Simulation summary

| Crystal | System | Functional | Remark | ⁶⁹Ga isotropic HFC constant [MHz] | Smallest-magnitude principal value of the ⁶⁹Ga hyperfine tensor [MHz] | Intermediate-magnitude ⁶⁹Ga A-tensor principal component [MHz] | Principal value of A(⁶⁹Ga) with the largest magnitude [MHz] |
|---|---|---|---|---|---|---|---|
| reduced-density amorphous InGaZnO4 (ρ = 4.75 g cm⁻³) | Ga atom (neighbours O at 1.80, 1.85 and 1.90 Å; nearest metal Zn at 2.87 Å; 3.84 Å from the defect) with the most spin in its sphere at an O vacancy holding one H (charge 0; as H on metal; the missing O was bonded to 1 Ga and 3 Zn; nearest metals Ga at 1.6 Å, Zn at 1.8 Å, Zn at 2.2 Å, Zn at 3.7 Å and Zn at 3.8 Å) | HSE06 on r2SCAN geometries | not checked against measurements; a learned potential made the glass; this method's Ga and In couplings were 30 to 70% too small in two measured radicals; the isotropic part lacks core polarization; this form is never the stable one in HSE06 | 1786 | 1715 | 1721 | 1921 |
| am-Ga2O3 | Ga atom (neighbours O at 1.84, 1.84, 1.85 and 1.86 Å; nearest metal Ga at 3.09 Å; 4.5 Å from the defect) at an O vacancy holding one H (charge 0; as H on metal; the missing O was bonded to 3 Ga; nearest metals Ga at 1.8 Å, Ga at 2.0 Å, Ga at 2.2 Å, Ga at 3.2 Å and Ga at 3.3 Å) | HSE06 on r2SCAN geometries | not checked against measurements; a learned potential made the glass; this method's Ga and In couplings were 30 to 70% too small in two measured radicals; the isotropic part lacks core polarization; this form is never the stable one in HSE06 | 107 | 104 | 104 | 113 |